According to GGA-PBEsol, a single adsorbed silver atom on (111)-oriented platinum strained 3% in biaxial tension has a distance to the nearest Pt atom (at the easiest hop's saddle) of 2.62 Å, a height above the clean surface's outermost atom (at the easiest hop's saddle) of 2.07 Å, a Bader charge (at the easiest hop's saddle) of 0.26 e and a magnitude of its Hirshfeld spin moment (at the easiest hop's saddle) of 0.00 μB.